Simulation summary

Compound; Space group; Method; Result
Rh3Ir5; P4/mmm; r²SCAN; "density of states at the Fermi level with spin-orbit coupling 0.97 per eV per atom; E_coh (SOC) 5.99 eV atom⁻¹"
orthorhombic intermetallic HfTi5Ru6; Immm; r²SCAN; "density of states at the Fermi level with spin-orbit coupling 0.19 per eV per atom; E_coh (SOC) 6.31 eV atom⁻¹"
Ti4Ir5In; P4/mmm; r²SCAN; density of states at the Fermi level with spin-orbit coupling 1.01 per eV per atom
monoclinic Pd8TeSe2; C2/m; r²SCAN; density of states at the Fermi level with spin-orbit coupling 0.48 per eV per atom
tetragonal thallium silver indium telluride (TlAg2InTe4); I-4; r²SCAN+rVV10; density of states at the Fermi level with spin-orbit coupling 0.009 per eV per atom
cubic intermetallic HfZrMnCo; F-43m; r²SCAN; "density of states at the Fermi level with spin-orbit coupling 0.39 per eV per atom; E_coh (SOC) 5.01 eV atom⁻¹"
tetragonal intermetallic NbPt2Be; P4/mmm; r²SCAN; "density of states at the Fermi level with spin-orbit coupling 0.36 per eV per atom; E_coh (SOC) 5.88 eV atom⁻¹"
orthorhombic intermetallic CaPtGa4; Cmcm; r²SCAN; density of states at the Fermi level with spin-orbit coupling 0.28 per eV per atom
monoclinic intermetallic Ir3Zn; C2/m; r²SCAN; "density of states at the Fermi level with spin-orbit coupling 0.72 per eV per atom; E_coh (SOC) 5.25 eV atom⁻¹"
SrNb6Sn6; P6/mmm; r²SCAN; density of states at the Fermi level with spin-orbit coupling 0.45 per eV per atom
monoclinic intermetallic Mg6IrAg3; P2_1/m; r²SCAN; density of states at the Fermi level with spin-orbit coupling 0.30 per eV per atom
orthorhombic intermetallic MgTa5Ru6; Immm; r²SCAN; "density of states at the Fermi level with spin-orbit coupling 0.80 per eV per atom; E_coh (SOC) 6.76 eV atom⁻¹"
orthorhombic intermetallic Zr2NbPt; Ama2; r²SCAN; "density of states at the Fermi level with spin-orbit coupling 0.75 per eV per atom; E_coh (SOC) 6.23 eV atom⁻¹"
monoclinic lanthanum bismuth selenide (La4Bi3Se); P2/c; r²SCAN+rVV10; density of states at the Fermi level with spin-orbit coupling 0.34 per eV per atom
NiAs-type CrTe; -; r²SCAN; density of states at the Fermi level with spin-orbit coupling 0.38 per eV per atom
tetragonal intermetallic HfAu4Zn3; P4/mmm; r²SCAN; density of states at the Fermi level with spin-orbit coupling 0.38 per eV per atom